We ran GGA-PBEsol on Co3 Pt1 S2 Si1 (R3̄m, #166) (at 15 GPa) and found that its N(E) within ~0.2 eV of E_F is 0.900 states/eV per atom, its spin polarisation of the electronic states near the Fermi level is 7.41 % and its largest atomic spin magnetic moment is 0.461 μ_B. When FeB-type YPt (+2.4% uniaxial strain along [001], other dimensions held) is calculated with r2SCAN meta-GGA, the N(E) within ~0.2 eV of E_F is 0.598 states/eV per atom, the energy relative to the unstrained structure is 6.144 meV per atom and the uniaxial stress σ (positive in tension) is 3.627 GPa. We ran GGA-PBEsol on Co1 Mn1 Sc1 Ta1 (P4mm, #99) (remark: doubtful) and found that its N(E) within ~0.2 eV of E_F is 0.510 states/eV per atom. When Ag1 Fe1 P1 (P6̄2m, #189) is calculated with DFT-LDA, the N(E) within ~0.2 eV of E_F is 0.987 states/eV per atom, the spin polarisation of the electronic states near the Fermi level is -45.59 % and the largest atomic spin magnetic moment is 2.557 μ_B. When NbSSe (R3m) is calculated with r2SCAN+rVV10, the N(E) within ~0.2 eV of E_F is 0.855 states/eV per atom and the mean Fermi speed is 2.386 10⁵ m/s. We ran WC on Cu1 Sn3 (P6₃/mmc, #194) and found that its N(E) within ~0.2 eV of E_F is 0.573 states/eV per atom. When TaSnS2 (P63/mmc) is calculated with GGA-PBE, the N(E) within ~0.2 eV of E_F is 0.332 states/eV per atom. When Ga1 Mg2 Pt1 (F4̄3m, #216) (on the lattice of Li2PtGa) is calculated with GGA-PBE, the N(E) within ~0.2 eV of E_F is 0.240 states/eV per atom, the mean Fermi speed is 10.35 10⁵ m/s, the Drude plasma energy ħω_p averaged over directions is 7.063 eV and the orientationally averaged ρλ figure of merit is 10.69 10⁻¹⁶ Ω m². When HfMoN2 (P-6m2) (-1% uniaxial strain along [1-100]) is calculated with DFT-LDA, the N(E) within ~0.2 eV of E_F is 0.279 states/eV per atom and the mean Fermi speed is 2.471 10⁵ m/s. When La2 Sb1 (I4/mmm, #139) (+1.6% biaxial strain in the (001) plane) is calculated with DFT-LDA, the N(E) within ~0.2 eV of E_F is 1.404 states/eV per atom. We ran GGA-PBE on C3 Nb2 Ta1 (R32, #155) and found that its N(E) within ~0.2 eV of E_F is 0.805 states/eV per atom. When Hg3 Se1 Te2 (P3̄m1, #164) is calculated with AM05 (remark: doubtful), the N(E) within ~0.2 eV of E_F is 0.487 states/eV per atom. As measured, Au (Fm-3m) has a shear modulus of 28 GPa (fcc, 293 K), a Young's modulus of 77 GPa (293 K), a C11 of 186 GPa (single crystal, 298 K, adiabatic) and a C12 of 162.98 GPa (single crystal, 296.5 K). When face-centered cubic gold is calculated with DFT-LDA, the N(E) within ~0.2 eV of E_F is 0.279 states/eV per atom, the mean Fermi speed is 13.46 10⁵ m/s, the G_VRH is 25.33 GPa, the Hill Young's modulus E_H is 72.88 GPa, the elastic stiffness c11 is 215.7 GPa and the elastic stiffness c12 is 188.2 GPa. We ran GGA-PBE on PbSi3C2Ge2 (P3m1) and found that its N(E) within ~0.2 eV of E_F is 0.174 states/eV per atom. We ran GGA-PBEsol on Ni1 Ru1 Si2 Ti1 (I4̄m2, #119) and found that its N(E) within ~0.2 eV of E_F is 0.603 states/eV per atom. We ran optB88-vdW on Ag2 Au1 Ir1 (Pmm2, #25) and found that its N(E) within ~0.2 eV of E_F is 0.681 states/eV per atom.